Simulation summary

GGA-PBE run on Ta2Nb3C2N3 in Amm2, No. 38 finished: formation energy = -0.81 eV/atom